| formula | symmetry | system | functional | calculated electronic band gap [eV] | measured |
|---|---|---|---|---|---|
| zinc sulfide | P6₃mc | under 7.5 GPa | HSE06 | 3.80 | ZnS (phase not stated) at ambient pressure: band gap = 3.68 eV (bulk, approximate value) |
| AsGaP₂Sb₂ | Imm2 | at the lattice parameters of In₂GaP₂As | PBEsol | 0.00 | - |
| SeTe₃Y₈ | Amm2 | - | PBEsol | 0.00 | - |
| Au₃NbS₂Se₂ | Cmm2 | - | HSE06 | 1.28 | - |